Calculated properties

formula & theory & total energy with respect to the body-centered cubic phase [meV per atom] \\
\hline
hcp vanadium & RPA@r²SCAN & 241.6 \\